When BN in Imm2 is calculated with r²SCAN+D4, the lowest optical phonon frequency is 184 cm^-1, the ω_max(Γ) with LO–TO splitting is 1610 cm^-1 and the total hyperbolic bandwidth is 342 cm^-1. We ran r²SCAN+rVV10 on BiInTe3 in R3m and found that its lowest optical phonon frequency is 15 cm^-1 and its ω_max(Γ) with LO–TO splitting is 206 cm^-1. When InOCl in Pmmn is calculated with r²SCAN+rVV10, the lowest optical phonon frequency is 78 cm^-1, the ω_max(Γ) with LO–TO splitting is 641 cm^-1 and the total hyperbolic bandwidth is 341 cm^-1. When Mo4O11Br2 in C2 is calculated with r²SCAN+rVV10, the lowest optical phonon frequency is 39 cm^-1 and the ω_max(Γ) with LO–TO splitting is 957 cm^-1.